InLiNiZr in F-43m, no. 216 | MACE-MPA-0 (machine-learned potential) | average volume per atom: 16 Å^3/atom
CuPN2 in I-42d | LDA (remark: doubtful: it includes the strain energy of another functional's geometry) | ΔHf: -0.4 eV atom⁻¹
Cu3V in Pm-3m, no. 221 | SOGGA | average volume per atom: 12 Å^3/atom
Ba2F8Ge in C2/m, no. 12 | WC (remark: doubtful: it includes the strain energy of another functional's geometry) | ΔHf: -3.4 eV atom⁻¹